First-principles data

1. ordered Li₃Cd₀.₅Zn₀.₅ (R3̄m), Cu substituting for Li (next to 1 Cd, 10 Li and 3 Zn), 1 out of 24: LAK density of states within about 0.4 eV of the Fermi level 0.372 states/eV per atom